Simulation summary

Crystal & Functional & Remark & Result \\
\hline
Cu$_2$WS$_4$(001)/GeSb$_2$Te$_4$(0001) stack & r²SCAN+rVV10 & - & interfacial work of separation 0.285 J/m^2; shortest nearest-neighbour distance across the interface 3.57 angstrom; interfacial dipole 0.107 eV \\
Ir(100)/RuSe$_2$(100) stack & r²SCAN+rVV10 & this method failed a lab check: work of separation & interfacial work of separation 2.78 J/m^2 \\
Fm-3m NbN(100) on I-42d AgGaSe2(101) & r²SCAN+rVV10 & this method failed a lab check: work of separation & interfacial work of separation 1.14 J/m^2 \\
Mo$_5$Ge$_3$(110)/Bi(01-12) stack, coincidence cell 2 & r²SCAN+rVV10 & - & interfacial work of separation 1.86 J/m^2; shortest nearest-neighbour distance across the interface 2.84 angstrom; work function of Mo$_5$Ge$_3$ minus that of Bi 0.401 eV \\
LuPd(111)/CaCl$_2$(010) stack & r²SCAN+rVV10 & this method failed a lab check: work of separation & interfacial work of separation 0.707 J/m^2 \\
ThO$_2$(110)/LiC(011) stack & r²SCAN+rVV10 & - & interfacial work of separation 1.29 J/m^2; shortest nearest-neighbour distance across the interface 1.79 angstrom; interfacial dipole -0.749 eV \\
Ru(10-10)/TiNiSn(100) stack & r²SCAN+rVV10 & this method failed a lab check: work of separation & interfacial work of separation 4.21 J/m^2 \\
SrS$_2$(100)/Ge$_2$Sb$_2$Te$_5$(0001) stack & r²SCAN+rVV10 & - & interfacial work of separation 0.429 J/m^2; shortest nearest-neighbour distance across the interface 3.27 angstrom; interfacial dipole -0.129 eV \\
AlGaAs$_2$(100) [zincblende (110)]/AlAs(110) stack & r²SCAN+rVV10 & - & interfacial work of separation 1.99 J/m^2; shortest nearest-neighbour distance across the interface 2.45 angstrom; interfacial dipole -0.00371 eV \\
Fm-3m Al(100) on Pa-3 RuTe2(110), fit 3 & r²SCAN+rVV10 & this method failed a lab check: work of separation & interfacial work of separation 1.84 J/m^2 \\
Pd(100)/SrTiO$_3$(100) stack & r²SCAN+rVV10 & this method failed a lab check: work of separation & interfacial work of separation 1.87 J/m^2 \\
hexagonal YSi$_2$(10-11)/NaRhO$_2$(0001) stack & r²SCAN+rVV10 & this method failed a lab check: work of separation & interfacial work of separation 0.750 J/m^2 \\